DFT results

| formula | case | method | remark | result |
|---|---|---|---|---|
| 2H-S2W | defect pair of Mo at the W position and H in an interstitial position, 2H polytype, at the measured lattice, charge 0, Cs symmetry | PBEsol | - | bond length H-S (at the defect) 1.452 Å |
| gas-phase protolysis Rh(hfac)(CO)2 + CH3CH(CH3)OH → Rh(CH3CH(CH3)O)(CO)2 + Hhfac | Hhfac: hexafluoroacetylacetone (enol), hfac: hexafluoroacetylacetonate | ωB97X-D3(BJ) | - | Rh-O distance (new bond in the first product) 1.98 Å; Rh-O Mayer bond order (new bond in the first product) 0.57; Hirshfeld charge on the Rh in the first product 0.20 e; H-O distance (new bond in the second product) 0.99 Å; H-O Mayer bond order (new bond in the second product) 0.88 |
| IM3 of F⁻-mediated Si-O bond scission in the SiF3-OSiH3 cluster (SiO2 model) in aqueous solution | 6 further explicit waters, etchant at 1 mol/L, associative path; at this point: adduct | ωB97M-V/SMD//B3LYP-D4 | - | Si-O Wiberg bond order (bond to the leaving group) 0.54; intrinsic atomic orbital charge on the central Si 1.95 e; intrinsic atomic orbital charge on the leaving O -1.02 e |
| otherwise unpassivated GaSb(110) surface | reaction H* + H* → H2(g) (recombinative desorption) at two top atoms that face each other across a trough (Ga-H and Sb-H), 1.58 nm² cell | r2SCAN+rVV10 | not checked against measurements | reaction energy (to the separated products) -0.36 eV; reaction energy (to the adsorbed products, before desorption) -0.43 eV; desorption energy of the gaseous product 0.07 eV |